- ScNiPtGa [P-6m2]: r2SCAN density of states at the Fermi level with spin-orbit coupling 0.64 per eV per atom